- RbAg3Te2 (110) [C2/m, #12], slab thickness = 13.0 Å: HSE06 hybrid DFT theoretical E_gap 1.46 eV
- Hf3Zr2S6Se4 [P3m1], neutral Hf vacancy (next to 6 S), 45-atom cell: DD-PBE0 theoretical largest energy gap near the Fermi level 0.740 eV, theoretical gap between the highest occupied and lowest unoccupied levels 0.740 eV
- CaLa3Te4 [Cmmm, #65], neutral missing Te atom (VTe) (next to 2 Ca and 4 La), 32-atom simulation cell: r2SCAN meta-GGA electronic density of states near the Fermi level (within about 0.4 eV) 0.630 states/eV per atom
- Sr3Pd [Cmcm, #63], Ca-for-Sr substitution (CaSr) (14-fold site), 1 of 18 replaced: DFT (PBEsol) electronic density of states near the Fermi level (within about 0.4 eV) 0.689 states/eV per atom
- Zr2RuZn3 [R-3m, #166], neutral Zr on the Zn site (ZrZn), 24-atom supercell, referenced to the pure elements: DFT-LDA (remark: doubtful: it includes the strain energy of another functional's geometry) energy of formation 0.22 eV
- tantalum(IV) selenide (TaSe2), 2D sheet: OFR2 theoretical gap between the highest occupied and lowest unoccupied levels 0.000 eV
- ordered InAs0.875Sb0.125 [P-4m2, #115], Si-for-In substitution (SiIn) (next to 3 As and 1 Sb), 1 of 16 replaced: HSE06 hybrid DFT substitution energy 1.53 eV
- NbCr (110) [Pm-3m, #221], slab thickness = 4.3 Å: HSE06 hybrid DFT theoretical E_gap 0.00 eV
- TiTaRuCo [Pmmm], Mn substituting for Ta, 1 in 8: TM (remark: doubtful: it includes the strain energy of another functional's geometry) substitution energy 0.10 eV
- TiVCoAl, (110)-cut slab, ≈8 Å thick, Al → Ga substitution at the outermost Al sites: r2SCAN meta-GGA (remark: doubtful) electronic density of states near the Fermi level (within about 0.2 eV) 0.319 states/eV per atom, degree of spin polarisation around EF 66.96 %, highest spin magnetic moment among all atomic sites 2.291 μ_B
- Sc2NiAg [P4/mmm, #123]: PET-OMat-S (machine-learned potential) (remark: without LO-TO splitting) highest-frequency Γ mode without LO–TO splitting 236 1/cm
- lithium metaantimonate (LiSbO3) [R-3c, #167], (11-20) surface, slab thickness = 10.4 Å: HISS IP 9.38 eV
- Ag8In3 (100) [C2/m, #12], slab thickness = 9.0 Å: r2SCAN meta-GGA E_surf 0.97 J m⁻²
- AsP5, Te substituting for P (site 2 of 5) in a sheet, 1 in 25: DFT (PBEsol) theoretical largest energy gap near the Fermi level 0.231 eV, theoretical gap between the highest occupied and lowest unoccupied levels 0.000 eV
- Li3BrI2 [Imm2], (100) surface, 10.9 Å film: MGGAC electron affinity 1.45 eV
- L12 Pt3Sn [Pm-3m]: rSCAN electronic density of states near the Fermi level (within about 0.4 eV) 0.317 states/eV per atom
- Gd3YO6 [R-3], N substituting for O (site 2 of 2), 8.33% N: HSE06 hybrid DFT (remark: doubtful) theoretical largest energy gap near the Fermi level 2.317 eV
- V3Mo2Pd [P4/mmm, #123], Ti-for-vanadium substitution (Ti(V)) (next to 4 Mo, 4 Pd and 6 V), 1 of 12 replaced: r2SCAN meta-GGA substitution energy -0.67 eV
- CuH [P63mc]: DFT-LDA theoretical E_gap 0.55 eV
- SrHf3N4 [P6_3/mmc, #194], P-for-N substitution (PN) (6-fold site), 1 of 24 replaced: MACE-MPA-0 (machine-learned potential) substitution energy 2.24 eV
- RhPtPd4, (001)-cut slab, roughly 13 angstroms thick, using the ordered phase's crystallographic axes, outermost palladium atoms replaced by copper: r2SCAN meta-GGA (remark: doubtful) work function φ 4.79 eV
- MgZn2Al2 [I4/mmm, #139]: PET-MAD-S 1.6 (machine-learned potential) GH 26.47 GPa, VRH-averaged elastic modulus E 70.70 GPa, elastic tensor component C11 93.57 GPa, elastic tensor component C12 73.40 GPa, elastic tensor component C13 38.12 GPa, elastic tensor component C33 161.1 GPa
- TiSn3S6Se2 [P-3m1]: rVV10 cell length a 3.722 Å, cell parameter along the c axis 23.55 Å
- NbPd5 [C2/m], Pt substituting for Pd (site 2 of 3), 3.33% Pt: r2SCAN meta-GGA cell length a 4.827 Å, b-axis lattice constant 8.363 Å, cell parameter along the c axis 4.788 Å, avg. dopant–NN distance (12 neighbors) 2.781 Å, per-atom volume change ΔV/V0 0.102 %
- Sr3In4Al2 [C2/m], (010) surface, 7.3 Å film: MACE-MPA-0 (machine-learned potential) E_surf 0.64 J m⁻²
- CsCo2S2 [I4/mmm, #139]: r2SCAN meta-GGA electronic density of states near the Fermi level (within about 0.2 eV) 0.739 states/eV per atom, degree of spin polarisation around EF 46.65 %, highest spin magnetic moment among all atomic sites 1.009 μ_B
- PdNb2Se6 [C2/m, #12], neutral Pd on the Se site (PdSe) (site 1 of 3), 45-atom supercell, referenced to the pure elements: vdW-DF-cx (remark: doubtful: it includes the strain energy of another functional's geometry) energy of formation 2.16 eV
- Sc4SbTe3 [I4/mmm, #139]: r2SCAN-L electronic density of states near the Fermi level (within about 0.2 eV) 0.693 states/eV per atom
- LiUN2 (001) [I4_1/amd, #141], slab thickness = 11.0 Å: HSE06 hybrid DFT (remark: doubtful) electron affinity 1.51 eV
- Mn8Co10NiPd [I4/mmm, #139]: PBEsol+DMFT maximum long-time d-shell magnetic moment in the paramagnetic phase 3.101 μ_B, max. instantaneous d moment 3.368 μ_B
- BaGeP2 (110) [I-42d, #122], slab thickness = 5.1 Å: r2SCAN meta-GGA IP 4.27 eV
- Sr4BiTe3 [Pm-3m, #221]: rVV10 electronic density of states near the Fermi level (within about 0.4 eV) 0.504 states/eV per atom